DFT results

With RPA@r2SCAN, we obtain for tetragonal Cs2MgH4 (I4/mmm) (remark: doubtful: it includes the strain energy of another functional's geometry) an energy of formation of -0.34 eV/atom.
Calculations on cubic V6NiSi (Pm-3) with r2SCAN (remark: doubtful: it includes the strain energy of another functional's geometry) yield an energy of formation of -0.30 eV/atom.
With MS2, we obtain for Ag2CuSiTe4 (I-42m) (remark: doubtful: it includes the strain energy of another functional's geometry) an energy of formation of 0.00 eV/atom.
Calculations on BaSrLi2P2 (P-3m1) with r2SCAN yield an energy of formation of -1.13 eV/atom.
With r2SCAN, we obtain for tetragonal La2Ni4CoSi3 (P-4m2) an energy of formation of -0.63 eV/atom.
Calculations on trigonal Pb3SrTa2O9 (P-3m1) with HSE06 yield an energy of formation of -2.21 eV/atom.
Calculations on TiIr (Pmma) with SCAN yield an energy of formation of -1.08 eV/atom.
Calculations on Ag8Pb (I4/mmm) with PET-MAD-S 1.6 (machine-learned potential) yield an energy of formation of 0.05 eV/atom.
Calculations on CdSc2HfO6 (P-6m2) with mBEEF yield an energy of formation of -2.99 eV/atom.
Calculations on Rh2AgGe (Pm-3m) with SCAN (remark: doubtful: it includes the strain energy of another functional's geometry) yield an energy of formation of -0.21 eV/atom.
Calculations on Pb2AlTaO6 (P4/mmm) with rMS-RPBEl yield an energy of formation of -2.00 eV/atom.
With rVV10, we obtain for trigonal TaW3S7Te (P3m1) an energy of formation of -0.81 eV/atom.
Calculations on tetragonal Ti3MoCoAl5 (P4mm) with N12 (remark: doubtful: it includes the strain energy of another functional's geometry) yield an energy of formation of -0.39 eV/atom.
With PBEsol, we obtain for La5Sn3 (P63/mcm) an energy of formation of -0.70 eV/atom.
Calculations on rhombohedral CrCoF6 (R-3) with vdW-DF-cx (remark: doubtful: it includes the strain energy of another functional's geometry) yield an energy of formation of -2.29 eV/atom.
With PBEsol, we obtain for tetragonal carbon disulfide (P42/mnm) (remark: doubtful: it includes the strain energy of another functional's geometry) an energy of formation of 0.38 eV/atom.
Calculations on orthorhombic Y5ScIr3Pd3 (Imm2) with MACE-MPA-0 (machine-learned potential) yield an energy of formation of -0.88 eV/atom.
Calculations on monoclinic ordered AlTa0.5Nb0.5O4 (P2) with MACE-MPA-0+D3(BJ) (machine-learned potential) yield an energy of formation of -3.04 eV/atom.
With r2SCAN, we obtain for Fe5BPb2 (I4/mcm) an energy of formation of 0.36 eV/atom.
Calculations on trigonal ordered In0.5Al1.5NP (P3m1) with r2SCAN yield an energy of formation of -0.55 eV/atom.
With optB88-vdW, we obtain for monoclinic WCo2 (C2/m) (remark: doubtful: it includes the strain energy of another functional's geometry) an energy of formation of 0.00 eV/atom.
As measured, BeLi2F4 (hexagonal, R-3) has a formation enthalpy of -2272.7 kJ/mol (298 K). With PBEsol+D3(BJ), we obtain for tetragonal BeLi2F4 (I-42m) (remark: doubtful: it includes the strain energy of another functional's geometry) an energy of formation of -2.97 eV/atom.
With PBEsol, we obtain for tetragonal GeSeS (P4/mbm) an energy of formation of -0.06 eV/atom.
With r2SCAN, we obtain for HgPt5Pd2 (I4/mmm) an energy of formation of -0.01 eV/atom.